[DFT-HSE06] Rb2NaZrOF5 (space group I4mm): computed energy gap = 6.93 eV
[DFT-r2SCAN] cubic Y₄ON₃ (space group #221): computed energy gap = 0.00 eV
[DFT-HSE06] monoclinic Li₂MnRuO₆ (space group #5): computed energy gap = 1.60 eV
[DFT-HSE06] spiroffite (Mn₂Te₃O₈): computed energy gap = 3.75 eV